Calculated properties

Compound	Symmetry	System	Functional	Result
alpha-quartz silica	P3₂21	substitutional As impurity at the Si site (As_Si), q = +1	r2SCAN	avg. Bader charge (4 O sites, 1.7 Å from defect center) -1.32 e; avg. Bader charge (4 Si sites, 3.1 Å from defect center) 3.23 e; avg. Bader charge (4 O sites, 3.5 Å from defect center) -1.61 e; avg. Bader charge (2 O sites, 3.6 Å from defect center) -1.62 e; net atomic charge from Bader analysis for one O atom 3.9 Å from the center of the defect -1.61 e
monoclinic HfO2	P21/c	Pb on Hf's site, charge -2, atom: O with 2 Hf at 1.95 to 2.05 Å and 1 Pb at 2.27 Å, 2.3 Å from the defect	r2SCAN	ground-state partial charge on oxygen from Bader analysis -1.26 e; change in O Bader charge relative to the perfect crystal 0.03 e